First-principles data

Calculations on SrYPt2Zn2 in P-3m1 with HSE06 yield a formation energy per atom of -0.88 eV/atom. With RPA@PBEsol, we obtain for Sc2RuNi in P4/mmm (remark: doubtful: it includes the strain energy of another functional's geometry) a formation energy per atom of -0.56 eV/atom. With PBEsol, we obtain for AgCr2BiF8 in I422 a formation energy per atom of -2.02 eV/atom. With PET-OMat-S (machine-learned potential), we obtain for AuAlSeS in P-1 a formation energy per atom of -0.59 eV/atom. Calculations on LiGaSSe in R3m with rVV10 yield a formation energy per atom of -0.64 eV/atom. Calculations on KBaLaWO6 in F-43m with r2SCAN yield a formation energy per atom of -2.94 eV/atom. With vdW-DF-cx, we obtain for InZn2 in C2/m a formation energy per atom of 0.10 eV/atom. Calculations on Sr3Sc2Cu2O5Se2 in I4/mmm with vdW-DF-C09 (remark: doubtful: it includes the strain energy of another functional's geometry) yield a formation energy per atom of -2.67 eV/atom. Calculations on Hg2Ag3 in C2/m with r2SCAN+D3(BJ)+SOC (remark: doubtful: it includes the strain energy of another functional's geometry) yield a formation energy per atom of 0.00 eV/atom. With vdW-DF-C09, we obtain for SrMg2Au in Cmcm a formation energy per atom of -0.48 eV/atom. Calculations on Si5Ge in I-4m2 with r2SCAN yield a formation energy per atom of 0.01 eV/atom. Calculations on CuIn3P2S2 in P-4m2 with r2SCAN+SOC yield a formation energy per atom of -0.50 eV/atom.